DFT results

DFT-r2SCAN gives RhSi2O(PO4)3 (P321) an ordinary index of refraction n_o (E ⊥ c) of 1.634 and a refractive index for light polarized along the c axis of 1.675.

r²SCAN and r²SCAN+rVV10 gives AsOF3 (P1) a n for E ∥ (θ = 81° from z, φ = −89° from x) of 1.463, a n for E ∥ (θ = 9° from z, φ = 77° from x) of 1.494 and a n for E ∥ (θ = 88° from z, φ = −179° from x) of 1.604.

r²SCAN and r²SCAN+rVV10 predicts that ordered AgGaTe1.5Se0.5 (C2) has a n (E ∥ b) of 3.062, a n for E ∥ (θ = 23° from z, φ = 180° from x) of 3.069 and a n for E ∥ (θ = 67° from z, φ = 0° from x) of 3.082.

DFT-r2SCAN predicts that Ag2CuTaTe4 (P-42m) has an ordinary index of refraction n_o (E ⊥ c) of 2.673 and a refractive index for light polarized along the c axis of 2.818.